Simulation summary

| crystal | case | method | remark | ¹⁷O quadrupole coupling constant (C_Q) [MHz] | asymmetry parameter η of the electric field gradient tensor |
|---|---|---|---|---|---|
| low-density a-InGaZnO$_4$ model with ρ = 5.24 g·cm⁻³ | O atom (bonded to 3 Ga at 1.84 to 1.94 Å), pristine, quenched model 2 | r²SCAN | such values missed their lab check; a learned potential made the glass | 4.10 | 0.76 |